DFT results

crystal & system & method & shortest Ti-Ti distance within the cluster [Å] & shortest distance to a surface Ag atom [Å] & net Bader charge on the cluster [e] & net Hirshfeld spin moment on the cluster [μB] & adhesion energy against the free cluster frozen in this shape (positive if bound) [eV] \\
\hline
adsorbed Ti cluster of size n = 4 on Ag(111) & energetically best arrangement flat on the substrate & r2SCAN+rVV10 & 2.49 & 2.74 & 2.08 & 0.7 & 7.32 \\